Computed values

| formula | symmetry | system | method | result | observed |
|---|---|---|---|---|---|
| KLiZnP₂O₇ | P2₁/c | - | DFT (r2SCAN) | ρ_calc 2.96 g/cm^3; decomposition energy (negative if stable) -8 meV per atom; cohesive energy per atom 4.94 eV/atom | - |
| IrCuB | Fdd2 | - | DFT (r2SCAN) | ρ_calc 12.62 g/cm^3; decomposition energy (negative if stable) -40 meV per atom; cohesive energy per atom 5.95 eV/atom; N(E_F) 0.16 per eV per atom | - |
| Zn7Pt(O2)8 | P-1 | no spin | DFT (r2SCAN) | ρ_calc 6.29 g/cm^3; cohesive energy per atom 3.29 eV/atom | - |
| AgTaWO₆ | R3 | - | DFT (r2SCAN) | ρ_calc 8.14 g/cm^3; decomposition energy (negative if stable) 26 meV per atom; cohesive energy per atom 6.23 eV/atom | - |
| Y4ZnTe3 | Cmmm | - | r2SCAN+rVV10 | ρ_calc 5.92 g/cm^3; decomposition energy (negative if stable) 27 meV per atom; cohesive energy per atom 4.60 eV/atom; N(E_F) 0.33 per eV per atom | - |
| TlBa₇(O₂)₈ | Fmm2 | - | PBE0 | ρ_calc 5.82 g/cm^3; decomposition energy (negative if stable) 79 meV per atom | - |
| cubic antiperovskite Sr₃BiN | - | - | DFT (r2SCAN) | ρ_calc 5.66 g/cm^3; decomposition energy (negative if stable) -167 meV per atom; cohesive energy per atom 3.56 eV/atom | - |
| In₂Te | P-3m1 | - | r2SCAN+rVV10 | ρ_calc 5.72 g/cm^3; decomposition energy (negative if stable) 80 meV per atom; cohesive energy per atom 2.80 eV/atom; N(E_F) 0.21 per eV per atom | In2Te (phase not stated): density 6.47 g/cm³ |